According to RPBE, the surface W vacancy on C11b WSi<sub>2</sub>(101) with Si termination (unreconstructed, termination with the lowest surface energy) (remark: not checked against measurements; a lower form of the defect may exist; may depend on the cell's size; may not be converged with the cell's size; uses lower magnetic states in which it wasn't relaxed; this ideal face wouldn't be stable in equilibrium) has an E<sub>f</sub>,eff (300 °C, stoichiometric bulk reference) of 1.07 eV.
At the RPBE level, the Ti adatom on Si-terminated C49 TiSi2(021) (top atoms shifted to the lowest form found in the cut's own cell) (remark: not checked against measurements; uses lower magnetic states in which it wasn't relaxed) shows an E<sub>f</sub>,eff (300 °C, stoichiometric bulk reference) of 1.50 eV.
At the RPBE level, the Hf self-interstitial (Hf<sub>i</sub>) in tetragonal intermetallic Al<sub>3</sub>Hf (I4/mmm, #139) (Al3Ti-type structure) (remark: not checked against measurements; its lowest form is Hf on Al's site plus Al interstitial) shows an E<sub>f</sub>,eff (300 °C, stoichiometric composition) of 1.87 eV and a binding energy of the complex for Hf on Al's site and Al interstitial (energy cost of separating the pair) of 0.08 eV.